MnAg3Cl7 (Cm); r2SCAN+U+rVV10; mean Bader basin volume V_Bader of Ag: 19.4 Å3; mean Bader basin volume V_Bader of Mn: 9.6 Å3; mean Bader basin volume V_Bader of Cl: 27.5 Å3
NpBaS3 (Pnma); r2SCAN+rVV10; electron mass parallel to the c-axis: 2.0 m0; electron effective mass along b: 2.1 m0; effective electron mass in the a direction: 2.3 m0
NdAgNa2I6 (R3); r2SCAN+rVV10; Ag–I nearest-neighbor distance: 2.77 Å; Nd–I nearest-neighbor distance: 3.05 Å; Na–I nearest-neighbor distance: 3.08 Å
ReNaRbBr6 (P-31c); r2SCAN+rVV10; size of the Na NMR quadrupolar coupling CQ: 0.832 MHz; highest ν_NQR(Na): 0.416 MHz; Re-site Vzz: -0.74 ×10²¹ V/m²; η of the EFG at Re: 0.00; size of the Re NMR quadrupolar coupling CQ: 34.5 MHz; highest ν_NQR(Re): 10.3 MHz
Ir3RhSr2Si4 (P-4m2); r2SCAN meta-GGA; Fermi-level DOS including spin-orbit effects: 0.45 per eV per atom
InPt2Ba3O9 (P6_3/mmc); r2SCAN meta-GGA; average QTAIM charge of Ba: 1.62 e; average QTAIM charge of Pt: 1.65 e; average QTAIM charge of In: 2.06 e; average QTAIM charge of O: -1.13 e
ZnNi14Ta (P4/mmm); r2SCAN meta-GGA; Ta 5d PDOS per atom integrated over occupied states: 4.2; barycentre of the filled part of the Ta 5d band referenced to the Fermi energy: -3.57 eV; Ni 3d PDOS per atom integrated over occupied states: 8.8; barycentre of the filled part of the Ni 3d band referenced to the Fermi energy: -2.20 eV; Zn 3d PDOS per atom integrated over occupied states: 10; barycentre of the filled part of the Zn 3d band referenced to the Fermi energy: -7.29 eV
La5SbP4 (C2/m); r2SCAN+rVV10; stiffness coefficient c11: 118 GPa; stiffness coefficient c12: 56.3 GPa; stiffness coefficient c13: 42.9 GPa; stiffness coefficient c22: 126 GPa; stiffness coefficient c23: 33.2 GPa; stiffness coefficient c33: 139 GPa
GeIr2Se5 (P2/m); r2SCAN+rVV10; electron band mass: 1.00 m0
TlCuSbSe3 (P21/m); r2SCAN+rVV10; barycentre of the filled part of the Sb 5s band referenced to the Fermi energy: -8.69 eV; Sb 5p PDOS per atom integrated over occupied states: 2.5; Se 4p PDOS per atom integrated over occupied states: 4.5; barycentre of the filled part of the Se 4p band referenced to the Fermi energy: -2.86 eV
NbCo5 (Cmmm); r2SCAN meta-GGA; Nb 4d projected DOS at the Fermi level (states/eV per Nb atom): 0.34; Co 3d projected DOS at the Fermi level (states/eV per Co atom): 0.59
AgThAsO (P4/nmm); r2SCAN shifted to the HSE06 gap; refractive index extrapolated to infinite wavelength: 3.59; ion-clamped dielectric constant: 12.9; refractive index n (λ = 589 nm): 4.27; optical anisotropy Δn in the long-wavelength limit: 0.279; Δn at 589 nm: 0.220; E_onset (direct absorption, α = 1/μm): 0.72 eV
Ra2NbF8 (Cm); r2SCAN meta-GGA; Nb–F nearest-neighbor distance: 1.98 Å; Ra–F nearest-neighbor distance: 2.70 Å
Cu3BiCs2F12 (R-3m); r2SCAN meta-GGA; net magnetic moment μ: 0.2 μB per atom
monoclinic terbium oxide hydroxide; r2SCAN meta-GGA; average QTAIM charge of Tb: 2.19 e; average QTAIM charge of O: -1.37 e; average QTAIM charge of H: 0.55 e
GaNi3Ca2Si4 (P-4m2); r2SCAN meta-GGA; worst-axis ρ0λ: 21.5 ×10⁻¹⁶ Ω m²
MgTlTeI (P3m1); r2SCAN+rVV10; mean Bader basin volume V_Bader of Tl: 32.9 Å3; mean Bader basin volume V_Bader of Mg: 7.7 Å3; mean Bader basin volume V_Bader of Te: 54.4 Å3; mean Bader basin volume V_Bader of I: 53.1 Å3
AgInSe2O8 (C2/m); r2SCAN + spin-orbit coupling; spin-orbit-induced spin splitting in the valence band: 0.00 meV; α (VB spin splitting): 0.00 eV Å; conduction-electron spin splitting: 0.00 meV; conduction band spin splitting parameter αc: 0.00 eV Å
NiCo8Hf3 (R3m); r2SCAN meta-GGA; cell volume per atom: 13 A^3/atom
Ga6PuPa (P-6m2); r2SCAN meta-GGA; mean Bader basin volume V_Bader of Pa: 22.7 Å3; mean Bader basin volume V_Bader of Pu: 21.4 Å3; mean Bader basin volume V_Bader of Ga: 18.4 Å3
PaAgNa2Se4 (P2/m); r2SCAN+rVV10 shifted to the HSE06 gap; calculated absorption onset relative to the band gap: 0.21 eV; E_onset (direct absorption, α = 10/μm): 1.90 eV; α_direct at λ = 589 nm: 17 per μm; ideal PCE at 0.5 μm absorber thickness (direct transitions only): 28.3 %
Sc2Ag4Zn3 (Fmmm); r2SCAN meta-GGA (remark: elastically unstable); stiffness coefficient c11: 180 GPa; stiffness coefficient c12: 60.3 GPa; stiffness coefficient c13: 52.5 GPa; stiffness coefficient c22: 171 GPa; stiffness coefficient c23: 79.9 GPa; stiffness coefficient c33: 175 GPa
Y3In4Ge (I4/mcm); r2SCAN meta-GGA; Y 4d projected DOS at the Fermi level (states/eV per Y atom): 0.60; In 5s projected DOS at the Fermi level (states/eV per In atom): 0.031; In 5p projected DOS at the Fermi level (states/eV per In atom): 0.27; Ge 4s projected DOS at the Fermi level (states/eV per Ge atom): 0.010; Ge 4p projected DOS at the Fermi level (states/eV per Ge atom): 0.63
HfLa3P4 (Cmmm); r2SCAN meta-GGA; interband ε2 at 3 eV: 9.3; interband ε2 at 5 eV: 9.9
C12H12Cl2CoN2 (P-1); r2SCAN+rVV10; net magnetic moment μ: 0.0 μB per atom
C14H14N4S4 (C2/c); r2SCAN+rVV10; mean Bader basin volume V_Bader of C: 9.9 Å3; mean Bader basin volume V_Bader of H: 6.1 Å3; mean Bader basin volume V_Bader of N: 14.8 Å3; mean Bader basin volume V_Bader of S: 25.6 Å3
NaCs2IF6 (P-1); HSE06 hybrid DFT; calculated band gap Eg: 4.9 eV
Ga5Sc (Cmmm); r2SCAN meta-GGA; Sc 3d projected DOS at the Fermi level (states/eV per Sc atom): 0.73; Ga 4s projected DOS at the Fermi level (states/eV per Ga atom): 0.11; Ga 4p projected DOS at the Fermi level (states/eV per Ga atom): 0.29
Co6Ti2C (Fm-3m); r2SCAN meta-GGA; interband ε2 at 0.5 eV: 32; interband ε2 at 0.75 eV: 25; interband ε2 at 1 eV: 34; interband ε2 at 1.25 eV: 36; interband ε2 at 1.5 eV: 38; interband ε2 at 2 eV: 46
TiHf (Cmcm); r2SCAN meta-GGA; hyperbolic spectral bandwidth Δ(ħω): 0.00 eV; mean imaginary part of the interband dielectric function from 800 to 2500 nm: 39
Au6PtPd5 (Immm); r2SCAN meta-GGA; calculated band-gap energy (incl. SOC): 0.00 eV
FeLiI4 (P-42c); r2SCAN+U+rVV10; Li-site Vzz: 0.00 ×10²¹ V/m²; Fe-site Vzz: 0.83 ×10²¹ V/m²; η of the EFG at Fe: 0.94; I-site Vzz: 31.9 ×10²¹ V/m²; η of the EFG at I: 0.24; size of the I NMR quadrupolar coupling CQ: 530 MHz